DFT results

With HSE, we obtain for lead incorporated on the gallium sublattice in wurtzite GaN (charge 0, spin 1/2, about C3v symmetry, nucleus: Ga with 4 N at 1.95 to 1.96 Å, 2.92 Å from the atom with the most spin) (remark: the isotropic part lacks core polarization) an isotropic ⁶⁹Ga hyperfine coupling a of -7.15 MHz and an axial ⁶⁹Ga hyperfine coupling b (A∥ = a + 2b) of 0.48 MHz.

Calculations on cadmium incorporated on the gallium sublattice in beta-Ga2O3 (charge +1, spin 1, on the Ga site with 6 O at a mean 2.00 Å, about Cs symmetry, nucleus: Ga with 6 O at 1.93 to 2.04 Å, 2.01 Å from the atom with the most spin, mean of 2 alike) with r²SCAN on HSE06 geometries (remark: the isotropic part lacks core polarization; in a test radical the isotropic part was over 25% off the all-electron value) yield an isotropic ⁶⁹Ga hyperfine coupling a of -26.3 MHz and an axial ⁶⁹Ga hyperfine coupling b (A∥ = a + 2b) of 0.17 MHz.

Calculations on platinum incorporated on the gallium sublattice in zincblende GaAs (F-43m, cubic) (charge 0, spin 3/2, about Td symmetry, nucleus: Ga with 4 As at 2.45 Å, 6.94 Å from the atom with the most spin, mean of 12 alike) with DD-PBE0 on HSE06 geometries (remark: the ground state is unsure; the isotropic part lacks core polarization) yield an isotropic ⁶⁹Ga hyperfine coupling a of -2.23 MHz and an axial ⁶⁹Ga hyperfine coupling b (A∥ = a + 2b) of 0.06 MHz.